Task: estimate the r2SCAN result for the Hg2ZnSe3 (11-20) surface (space group P3m1) (slab thickness = 10.5 Å).
Answer: surface energy per unit area 0.21 J/m²

Task: estimate the PBEsol result for the WC-type HfS (11-20) surface (space group P-6m2) (slab thickness = 10.1 Å).
Answer: surface energy per unit area 2.12 J/m²

Task: estimate the SG4 result for the Pb3S2Se (001) surface (space group Immm) (slab thickness = 12.7 Å) (remark: doubtful: it includes the strain energy of another functional's geometry).
Answer: surface energy per unit area 0.41 J/m²

Task: estimate the HSE06 result for the (11-20) surface of NiAg2Al5 (space group R3m) (5.7 Å film) (remark: doubtful: it includes the strain energy of another functional's geometry).
Answer: surface energy per unit area 0.97 J/m²